Simulation summary

Crystal & Theory & Favoured charge state q for E$_{F}$ in the middle of the gap [e] \\
\hline
Re_Mo in freestanding 1L MoS$_{2}$ (2H phase, biaxial strain ε = +2%) & r²SCAN+rVV10 & 1 \\
substitutional Re on the Mo site next to Se vacancy in freestanding 2H-MoSe$_{2}$ monolayer & r²SCAN+rVV10 & 0.00 \\